DFT results

According to PET-OMat-S (machine-learned potential), a neutral nickel vacancy (site 1 of 2) in Ni6CuGe (space group P-6m2, No. 187) (24 atoms per supercell, pure elements as reference) has a formation energy of 1.2 eV.

According to r²SCAN+rVV10, antimony on the tin site in ordered Sn0.125Ge0.625Si0.25 (space group I-4, No. 82) (1 of 5 replaced) has a substitution energy of 0.8 eV.

At the HSE06 level, NiNb2S6 (space group C2/m, No. 12) shows a density of states within about 0.4 eV of the Fermi level of 0.079 states/eV per atom.

At the PBEsol level, the (100) surface of In3Ga2Sn2 (space group C2/m) (15.3 Å film) shows a work function of 4.0 eV.

At the N12 level, LaTl5Te4(010) surface (space group C2/m, No. 12) (9.2 Å slab) (remark: doubtful: it includes the strain energy of another functional's geometry) shows a surface energy of 0.2 J/m2.

According to HSE06, a thin film exposing the (010) face of Pd5Ag (about 12 Å thick, with gold in place of the outermost palladium) has a density of states within about 0.2 eV of the Fermi level of 0.530 states/eV per atom.

According to r²SCAN+rVV10, a neutral Ni vacancy (site 1 of 4) in Sc3Ni8Sn (space group Cm) (36-atom cell) has a density of states within about 0.4 eV of the Fermi level of 0.822 states/eV per atom.

According to PBEsol, Fe2NiAs(100) surface (space group I-4, No. 82) (9.1 Å slab) has a work function of 4.4 eV.

At the rMS-RPBEl level, Ag6ZnSn2 (space group Immm, No. 71) shows a density of states within about 0.4 eV of the Fermi level of 0.329 states/eV per atom.

According to HSE06, the (010) surface of HfNbNiSi2 (space group C2/m) (7.6 Å film) (remark: doubtful: it includes the strain energy of another functional's geometry) has a surface energy of 2.6 J/m2.

At the PBEsol level, CsScS2(11-20) surface (space group P6_3/mmc, No. 194) (7.7 Å slab) shows an electron affinity of 2.2 eV.

According to HSE06, Hf2GaN (space group R-3m, No. 166) has a density of states within about 0.4 eV of the Fermi level of 0.285 states/eV per atom.

At the r²SCAN+D3(BJ) level, Nb2MoVS8 (space group P-6m2, No. 187) shows a density of states within about 0.4 eV of the Fermi level of 0.275 states/eV per atom, a spin polarisation near the Fermi level of -38.27 % and a largest spin moment on one atom of 1.005 μB.

At the r2SCAN level, molybdenum on the chromium site in C15 TaCr2 (1 of 16 replaced) shows a substitution energy of 0.2 eV.

At the r²SCAN+rVV10 level, the (001) surface of C54 TiGe2 (space group Fddd) (6.5 Å film) (remark: doubtful: it includes the strain energy of another functional's geometry) shows a surface energy of 1.9 J/m2.

At the PBEsol level, the (010) surface of Sc3PTe (space group P21/m) (3.9 Å film) shows a calculated band gap of 0.0 eV.

At the PBEsol+D3(BJ) level, K2NiF4-type Ca2SiO4(100) surface (5.3 Å slab) shows an ionization energy of 3.9 eV.

At the r2SCAN level, NaO3(110) surface (space group Imm2, No. 44) (13.4 Å slab) shows a work function of 4.5 eV.

According to r2SCAN, ordered Ga0.5Al0.5Bi(110) surface (space group I-42d, No. 122) (9.0 Å slab) has a surface energy of 0.4 J/m2.

According to HSEsol, a thin film exposing the (010) face of ordered Cd0.8Zn0.2S (around 10 Å thick, {110} surface in the parent cubic setting, substitutional Te on the outermost S sites) has a calculated band gap of 1.6 eV.

According to r2SCAN, boron on the nitrogen site (site 4 of 4) in ordered Ta1.75Nb0.25N (space group P3m1, No. 156) (1 of 16 replaced) has a lattice constant a of 3.090 Å, a lattice constant c of 19.54 Å, a mean distance from the doped site to its 6 nearest neighbours of 2.191 Å and a change in volume per atom of 0.473 %.

According to PBEsol, Ti2W (space group P2_1/m, No. 11) has a formation energy of 0.0 eV/atom.

According to r²SCAN+D3(BJ), a neutral Ca-on-Rb antisite in Rb2CaMgBi2 (space group P-4m2) (24-atom cell) has a calculated widest gap near the Fermi level of 0.768 eV and a calculated gap between filled and empty levels of 0.000 eV.

At the HSE06 level, W substituting for Nb in NbV2Al (space group Fm-3m) (1 in 8) (remark: doubtful) shows a calculated widest gap near the Fermi level of 0.858 eV and a calculated gap between filled and empty levels of 0.000 eV.